| Compound | Symmetry | Theory | Remark | Energy of mixing from Zr2TiGe2 and Nb2TiGe2 in the P4/mbm structure [meV/atom] |
|---|---|---|---|---|
| ZrNbTiGe2 | Cmmm | TPSS | doubtful: it includes the strain energy of another functional's geometry | 2.521 |